Task: estimate the TASK result for a regular As-As bond with added H and F near the interface of Al2O3 on As-terminated In0.5Ga0.5As(001) (1.2 Å into the In0.5Ga0.5As from interface 1, the upper As-terminated (001) face of In0.5Ga0.5As against Al2O3) (remark: one site in one model; one charge is only metastable; includes a wider rearrangement of the stack; the same calculation in HSE06 missed its lab check).
Answer: (+1/0) charge transition level above the VBM of In0.5Ga0.5As -0.44 eV and (0/-2) charge transition level above the VBM of In0.5Ga0.5As 1.12 eV

Q: What does rev-vdW-DF2 give for solid Cr(C7H5N)2 (C7H5N has SMILES N#Cc1ccccc1) (molecular crystal in the P21/c structure, primitive cell of 4 formula units)?
A: The mean Cr–C bond distance is 2.148 Å, the nearest N–H distance between neighboring molecules is 2.50 Å, the nearest C–H distance between neighboring molecules is 2.81 Å and the shortest intermolecular d(H···H) is 2.24 Å.

Q: What does optB88-vdW//rev-vdW-DF2 give for Si2Cl6 adsorbed on Si-terminated IrSi(011) (axes b < a < c) precovered with 3.8 PF3 per nm² (slab cell with a surface area of 1.57 nm²) (remark: the same calculation in rev-vdW-DF2 missed its lab check on clean surfaces)?
A: The ΔE_ads (negative for stable adsorption) is -0.76 eV and the E_ads − E_ads(clean surface), positive if weaker is -0.04 eV.

Q: What does r2SCAN + T-matrix and Boltzmann transport give for oxygen-site nitrogen in wurtzite ZnO (#186) (zero charge, 1 unpaired e⁻, directional avg.) (remark: this method missed its lab check; leaves out scattering by the defect's spin or reorientation; the change in the bonds probably reaches beyond the atoms calculated)?
A: The lattice thermal conductivity κ_L (300 K, 1e17 defects/cm³) is 48.1 W/mK, the lattice thermal conductivity κ_L (300 K, 1e18 defects/cm³) is 48.0 W/mK, the phononic thermal conductivity at 300 K with 1 × 10¹⁹ defects per cubic centimetre is 47.3 W/mK, the k_ph (300 K, defect conc. 1e20 cm⁻³) is 41.8 W/mK and the phononic thermal conductivity at 300 K with 1 × 10²¹ defects per cubic centimetre is 22.9 W/mK.

Q: What does BEEF-vdW + harmonic transition-state theory on rescaled rev-vdW-DF2 geometries and vibrations give for inward diffusion of fluorine at the Si-terminated (10-11) face of hexagonal MoSi2 (9.8 F/nm² adlayer (7/cell), weakest-bound atom, subsurface ≤ 2.15 Å deep → 2.15–4.3 Å deep, most stable site of each range, rest on the surface) (remark: not checked against measurements; a whole plane shifted sideways, so it may depend on the slab's size)?
A: The lg(k/s⁻¹) at 200 °C is 0.9, the lg(k/s⁻¹) at 300 °C is 3.0 and the lg(k/s⁻¹) at 400 °C is 4.5.

Q: What does transition-state theory on ωB97M-V//r2SCAN+rVV10 give for the etch step (*N)2(*NH)SiF + HF(g) + iPrOH(g) → (*N)2SiF2···*NH2 + CH3(CH(CH3)(OH))(g) (HF adding across the Si-N back bond (to *NH), with iPrOH as the proton's relay) on beta-Si3N4 (0001) surface bearing 6.0 NH2 and 6.0 NH per nm² (1.50 nm² slab cell) (remark: r2SCAN+rVV10 missed its lab check on barriers; the products lie above the transition state)?
A: The log10(k/s⁻¹) from the adsorbed state at 25 °C is -10.2, the log10(k/s⁻¹) from the adsorbed state at 250 °C is -0.5 and the log10(k/s⁻¹) from the adsorbed state at 600 °C is 4.7.

Q: What does r2SCAN on HSE06 geometries give for a pair made of substitutional gold and substitutional tellurium in diamond cubic Si (charge 0, spin 1/2, about Cs symmetry, nucleus: Si with 4 Si at 2.36 to 2.37 Å, 5.9 Å from the atom with the most spin, mean of 2 alike) (remark: the isotropic part lacks core polarization)?
A: The isotropic part of the ²⁹Si hyperfine tensor is -33.3 MHz and the ²⁹Si anisotropic HFCC A_aniso (A∥ = A_iso + 2A_aniso) is -4.41 MHz.

Q: What does r2SCAN molecular dynamics give for the recoil ejection of HfF from the surface of reconstructed, initially unterminated m-HfO2(001) with 2 F substituting for each O (5.7 per nm²) (centre-of-mass kick of 12.41 eV on HfF along the outward normal, anchored by 3 Hf-O and 3 Hf-F bonds, Hf lying 1.69 Å under the highest atom, 1.06 nm² cell, 0 K, one trajectory) (remark: may be off, as the trajectory didn't conserve energy well)?
A: The ΔPE at 15.74 fs is 1.09 eV, the ΔPE at 32.63 fs is 2.22 eV, the ΔPE at 49.09 fs is 3.63 eV, the ΔPE at 69.67 fs is 5.34 eV, the ΔPE at 99.67 fs is 6.47 eV and the ΔPE at 138.33 fs is 8.12 eV.

Q: What does r2SCAN+rVV10//rev-vdW-DF2 give for the reaction Mo(CH2CHCH2)Cp(CO)2* → MoCp(CO)2* + CH2CHCH2* on Mo(321) precovered with 1.8 CH2CHCH2 per nm² (slab cell with a surface area of 1.67 nm²) (remark: the same calculation in rev-vdW-DF2 missed its lab check on clean surfaces' barriers; the layer rearranges into a higher form than its reference, and a lower one may exist; an adsorbate's ring lies on the surface, and has nearly left its metal; the barrier may be far too high, as the path may not begin at the reactant's lowest pose; the search may have missed a lower arrangement of the layer; the saddle is mainly another motion than the bond's breaking)?
A: The activation energy from the adsorbed reactant is 1.08 eV.

Q: What does HSE06 on r2SCAN geometries give for a Zn atom (bonded to 4 O; 4.00 Å from the defect) at an O vacancy holding one H (charge -1; as H on metal; the missing O was bonded to 2 Ga and 1 Zn; nearest metals Ga at 1.6 Å, Ga at 1.6 Å, Zn at 2.3 Å, Ga at 2.9 Å and Ga at 3.1 Å) in amorphous GaZnO_x (Ga/Zn = 5/1) (remark: such values missed their lab check; a learned potential made the glass; metals trap two of the electrons)?
A: The ⁶⁷Zn NMR quadrupolar coupling parameter C_Q is -16.1 MHz.

Q: What does harmonic transition-state theory on optB88-vdW//rev-vdW-DF2 give for Hf(NH2)Br4* → Hf(NH2)Br3* + Br* on Hf/N-terminated HfN(100) (remark: the same calculation in rev-vdW-DF2 missed its lab check on barriers)?
A: The log10 of the forward rate coefficient in s⁻¹ at 200 °C is 7.6, the log10 of the forward rate coefficient in s⁻¹ at 300 °C is 8.5, the log10 of the forward rate coefficient in s⁻¹ at 400 °C is 9.1 and the log10 of the reverse reaction rate per site in s⁻¹ at unit coverages and 300 °C is 2.8.

Task: estimate the ωB97X-D3(BJ) result for the gas-phase protolysis Ta(CH3)2Cl2F + HF → Ta(CH3)Cl2F2 + CH4.
Answer: S(products) − S(reactants) at 298 K and 1 bar -0.8 J/(mol K) and vibrational zero-point term in Δ_rH 5.1 kJ mol⁻¹

Q: What does r2SCAN ΔSCF on r2SCAN+rVV10 geometries give for a surface Ga atom (bonded to 3 As, and to As of the adsorbate; 0.5 Å below the adsorbate-free surface's top heavy atom) beside intact adsorbed AsH3 on clean GaAs(110) (adsorbate coverage of 0.74 per nm²) (remark: its lab check passed, but had no case like this; its calibration, in a metal, may not carry over)?
A: The Ga 2p3/2 core-level binding energy (CLBE, from the surface's pre-adsorption vacuum level, aligned to one measured peak) is 1121.98 eV.

Q: What does HSE06 ΔSCF on r2SCAN geometries give for a Ga atom (with a share of the trapped electrons; neighbours O at 1.91, 1.98 and 1.99 Å; nearest metal Zn at 2.44 Å; 1.62 Å from the defect) at an O vacancy holding one H (charge -1; as H on metal; the missing O was bonded to 1 Ga and 3 Zn; nearest metals Ga at 1.6 Å, Zn at 1.8 Å, Zn at 2.1 Å, Zn at 2.7 Å and Ga at 3.2 Å) in amorphous GaZnO_x (Ga/Zn = 1/5) (remark: not checked against measurements; a learned potential made the glass; metals trap two of the electrons, and in HSE06 such forms are almost never as stable as charge +1; without the cell's charged background, about 0.2 eV higher per unit of positive charge)?
A: The Ga 2p binding energy relative to the average for gallium in the defect-free film is -0.42 eV.

Q: What does r²SCAN give for V_Ga near the interface of pseudomorphic Al0.5Ga0.5N on GaN(0001) (4.2 Å into GaN from interface 2, N-face GaN (000-1) / Al0.5Ga0.5N, 4-fold N coordination) (remark: one site in one model; a metastable level in HSE06; the defect moves or rebonds away from this site; the same calculation in HSE06 missed its lab check)?
A: The (+3/+2) charge transition level above the VBM of GaN is 0.33 eV.

Q: What does HSE06 on r2SCAN geometries give for a Zn atom (bonded to 4 O; 2.82 Å from the defect) at interstitial H (charge +1; as a hydroxyl; nearest metals Ga at 2.5 Å, Zn at 2.5 Å, Zn at 2.8 Å, Ga at 3.0 Å and Zn at 3.3 Å) in amorphous GaZnO_x (Ga/Zn = 1/2) (remark: such values missed their lab check; a learned potential made the glass; includes a lasting rearrangement of the glass)?
A: The ⁶⁷Zn NMR quadrupolar coupling parameter C_Q is -12.7 MHz.